Computed values

Crystal; Functional; Remark; Standard deviation over sites of the effective correlation energy U [eV]
N on O's site in amorphous InGaZnO4 of low density (5.53 g/cm³); HSE06 (relaxed in HSE06); "a learned potential made the glass; not checked against measurements, and a related check on crystals missed"; 0.72